## AgFRaS (space group P4/nmm, no. 129)
PBEsol results
remark: without LO-TO splitting
highest-frequency Γ mode without LO–TO splitting: 279 1/cm

## Ba<sub>2</sub>CdO<sub>3</sub> (space group Pnma, no. 62)
r2SCAN results
remark: doubtful
formation energy: -2.33 eV atom⁻¹

## MoPt4Ni4 (space group I4/mmm)
PBEsol results
mean density of states in a window of roughly ±0.2 eV centred on E<sub>F</sub>: 1.276 states/eV per atom

## Ga<sub>3</sub>Ge<sub>2</sub> (space group R-3m, no. 166)
MACE-MPA-0 (machine-learned potential) results
remark: doubtful: it relaxed to a cell whose proportions differ from the given one's by over 8%
volume: 19.9 Å3/atom